Calculated properties

1. C2 Co1 Lu2 Rh1 (#47), +1.5% biaxial strain in the (100) plane, other dimensions held: PET-OMat-S (machine-learned potential) energy relative to the unstrained cell 8.043 meV/atom, mean in-plane stress, positive in tension 5.518 GPa
2. strontium stannate (#74), +2.4% uniaxial strain along [100]: DFT-PBE energy relative to the unstrained cell 4.748 meV/atom, uniaxial stress, positive in tension 4.774 GPa
3. Hf2Zr3C5 (R-3m), -1% biaxial strain in the (10-10) plane: PET-OMat-S (machine-learned potential) energy relative to the unstrained cell 3.885 meV/atom, mean in-plane stress, positive in tension -4.969 GPa
4. TiSiO4 (P-6m2), +3% uniaxial strain along [1-100]: DFT-PBE energy relative to the unstrained cell 4.468 meV/atom, uniaxial stress, positive in tension 2.349 GPa
5. Co1 Fe2 Ni2 Pt5 (#99), +0.5% biaxial strain in the (100) plane: PET-OMat-S (machine-learned potential) energy relative to the unstrained cell 0.804 meV/atom, mean in-plane stress, positive in tension 1.862 GPa
6. HfTi4N5 (I4/m), +2% uniaxial strain along [001]: MACE-MPA-0 (machine-learned potential) energy relative to the unstrained cell 5.598 meV/atom, uniaxial stress, positive in tension 8.553 GPa
7. gallium selenide, 2D sheet, +0.5% uniaxial strain along a shortest lattice vector: DFT-PBE energy relative to the unstrained cell 0.102 meV/atom, uniaxial stress, positive in tension 0.324 N/m
8. titanium dioxide (#154), -1.6% uniaxial strain along [1-100]: DFT-PBEsol energy relative to the unstrained cell 0.860 meV/atom, uniaxial stress, positive in tension -0.775 GPa
9. Al3 Ga4 P7 (#160), +1% biaxial strain in the (0001) plane: GFN1-xTB (tight binding) energy relative to the unstrained cell 2.049 meV/atom, mean in-plane stress, positive in tension 1.465 GPa
10. Co7 Ge6 Hf4 (#229), +1.2% biaxial strain in the (110) plane: DFT-PBEsol energy relative to the unstrained cell 4.741 meV/atom, mean in-plane stress, positive in tension 4.522 GPa
11. willemite-II silicon nitride, +2.4% uniaxial strain along [001]: PET-MAD-S 1.6+D3(BJ) (machine-learned potential) energy relative to the unstrained cell 4.047 meV/atom, uniaxial stress, positive in tension 5.823 GPa
12. Ba1 O6 Sr1 Zr2 (#63), +0.8% biaxial strain in the (001) plane: rigid-ion Morse (force field) energy relative to the unstrained cell 2.135 meV/atom, mean in-plane stress, positive in tension 2.941 GPa
13. Hf1 S2 Se2 Sn1 (#156), +3% biaxial strain in the (0001) plane, other dimensions held: PET-OMat-S+D3(BJ) (machine-learned potential) energy relative to the unstrained cell 19.52 meV/atom, mean in-plane stress, positive in tension 4.071 GPa
14. Cu1 O2 Sn1, 2D sheet, +0.8% uniaxial strain along a shortest lattice vector: PET-OMat-S (machine-learned potential) energy relative to the unstrained cell 0.333 meV/atom, uniaxial stress, positive in tension 0.361 N/m
15. Mo1 S1 Se1 (#156), +1.5% biaxial strain in the (0001) plane: PET-OMAD-S+D3(BJ) (machine-learned potential) energy relative to the unstrained cell 6.341 meV/atom, mean in-plane stress, positive in tension 3.784 GPa
16. Br3 Cs2 I3 Sn2 (#47), +0.75% biaxial strain in the (001) plane: MACE-MPA-0+D3(BJ) (machine-learned potential) energy relative to the unstrained cell 0.787 meV/atom, mean in-plane stress, positive in tension 0.380 GPa